First-principles data

crystal  space group  functional  remark  result
Ba4La2Ti3Nb2O18  R-3m  r²SCAN  has imaginary modes  most negative vibrational frequency of the lattice -109 cm⁻¹; phonon cutoff frequency 838 cm⁻¹; ωLO,max at Γ 838 cm⁻¹
pyrochlore lutetium dititanate  Fd-3m, cubic  r²SCAN  has imaginary modes  most negative vibrational frequency of the lattice -18 cm⁻¹; phonon cutoff frequency 831 cm⁻¹
Y3Ge6N11  P4bm, tetragonal  r²SCAN  has imaginary modes  most negative vibrational frequency of the lattice -153 cm⁻¹; phonon cutoff frequency 1046 cm⁻¹; ωLO,max at Γ 1046 cm⁻¹
Sb4O5F2  P21/c, monoclinic  r2SCAN+rVV10  has imaginary modes  most negative vibrational frequency of the lattice -96 cm⁻¹; phonon cutoff frequency 919 cm⁻¹; ωLO,max at Γ 919 cm⁻¹
Ag2ZrF7  C2/c, monoclinic  r²SCAN  has imaginary modes  most negative vibrational frequency of the lattice -24 cm⁻¹; phonon cutoff frequency 537 cm⁻¹; ωLO,max at Γ 537 cm⁻¹
cubic perovskite SrNbO3  Pm-3m  r²SCAN  has imaginary modes  most negative vibrational frequency of the lattice -91 cm⁻¹
Ba2Ir3O10  C2/m, monoclinic  r²SCAN  has imaginary modes  most negative vibrational frequency of the lattice -68 cm⁻¹
bismuth metaphosphate (BiP3O9)  C2221, orthorhombic  r²SCAN  has imaginary modes  most negative vibrational frequency of the lattice -33 cm⁻¹; phonon cutoff frequency 1357 cm⁻¹; ωLO,max at Γ 1352 cm⁻¹
In2V2O7  Fd-3m  r2SCAN+U  has imaginary modes  most negative vibrational frequency of the lattice -139 cm⁻¹; phonon cutoff frequency 804 cm⁻¹
BaSrSnSe4  Ama2, orthorhombic  r2SCAN+rVV10  has imaginary modes  most negative vibrational frequency of the lattice -28 cm⁻¹; phonon cutoff frequency 256 cm⁻¹; ωLO,max at Γ 256 cm⁻¹
BaPtO2  Cmcm  r²SCAN  has imaginary modes  most negative vibrational frequency of the lattice -56 cm⁻¹; phonon cutoff frequency 562 cm⁻¹
BiCuMgS3  P21/m, monoclinic  r²SCAN  has imaginary modes  most negative vibrational frequency of the lattice -26 cm⁻¹; phonon cutoff frequency 351 cm⁻¹; ωLO,max at Γ 351 cm⁻¹
SrBiAlS4  P21/m, monoclinic  r2SCAN+rVV10  has imaginary modes  most negative vibrational frequency of the lattice -62 cm⁻¹; phonon cutoff frequency 516 cm⁻¹; ωLO,max at Γ 516 cm⁻¹
PrAlH6  R-3m  r²SCAN  has imaginary modes  most negative vibrational frequency of the lattice -137 cm⁻¹; phonon cutoff frequency 1713 cm⁻¹
Ag2InF6  P21/c, monoclinic  r²SCAN  has imaginary modes  most negative vibrational frequency of the lattice -35 cm⁻¹
caustic soda (NaOH)  P21/m, monoclinic  r2SCAN+rVV10  has imaginary modes  most negative vibrational frequency of the lattice -176 cm⁻¹; phonon cutoff frequency 3780 cm⁻¹; ωLO,max at Γ 3780 cm⁻¹
NASICON-type Na4Fe2(PO4)3  -  r2SCAN+U  has imaginary modes  most negative vibrational frequency of the lattice -185 cm⁻¹
cubic pyrochlore cadmium niobate  -  r²SCAN  has imaginary modes  most negative vibrational frequency of the lattice -100 cm⁻¹; phonon cutoff frequency 904 cm⁻¹
HoFe2B2  I4/mmm, tetragonal  r²SCAN  has imaginary modes  most negative vibrational frequency of the lattice -51 cm⁻¹; phonon cutoff frequency 563 cm⁻¹
GaSe2  P-1, triclinic  r2SCAN+rVV10  has imaginary modes  most negative vibrational frequency of the lattice -18 cm⁻¹; phonon cutoff frequency 316 cm⁻¹
Rh5Ge3  Pbam, orthorhombic  r²SCAN  has imaginary modes  most negative vibrational frequency of the lattice -32 cm⁻¹; phonon cutoff frequency 292 cm⁻¹
YRh5  P6/mmm  r²SCAN  has imaginary modes  most negative vibrational frequency of the lattice -71 cm⁻¹; phonon cutoff frequency 297 cm⁻¹
ScNb2O6  P21/c, monoclinic  r²SCAN  has imaginary modes  most negative vibrational frequency of the lattice -164 cm⁻¹
K3OBr  Pm-3m, cubic  r2SCAN+rVV10  has imaginary modes  most negative vibrational frequency of the lattice -21 cm⁻¹; phonon cutoff frequency 346 cm⁻¹; ωLO,max at Γ 346 cm⁻¹
SrV7O12  C2/m, monoclinic  r2SCAN+U  has imaginary modes  most negative vibrational frequency of the lattice -401 cm⁻¹
BaFeMo2O8  C2/m, monoclinic  r2SCAN+U  has imaginary modes  most negative vibrational frequency of the lattice -82 cm⁻¹; phonon cutoff frequency 955 cm⁻¹
GeSb4Se7  P-3m1, trigonal  r2SCAN+rVV10  has imaginary modes  most negative vibrational frequency of the lattice -34 cm⁻¹
LaZnTl  P63/mmc, hexagonal  r²SCAN  has imaginary modes  most negative vibrational frequency of the lattice -96 cm⁻¹; phonon cutoff frequency 170 cm⁻¹
CaCu2F11  I4/mcm, tetragonal  r²SCAN  has imaginary modes  most negative vibrational frequency of the lattice -233 cm⁻¹
Hf2Ir  Fd-3m, cubic  r²SCAN  has imaginary modes  most negative vibrational frequency of the lattice -42 cm⁻¹; phonon cutoff frequency 174 cm⁻¹
InCr5S8  C2/m, monoclinic  r²SCAN  has imaginary modes  most negative vibrational frequency of the lattice -45 cm⁻¹; phonon cutoff frequency 389 cm⁻¹; ωLO,max at Γ 384 cm⁻¹
SrCa3Mn2O8  P4mm, tetragonal  r2SCAN+U  has imaginary modes  most negative vibrational frequency of the lattice -136 cm⁻¹; phonon cutoff frequency 864 cm⁻¹; ωLO,max at Γ 787 cm⁻¹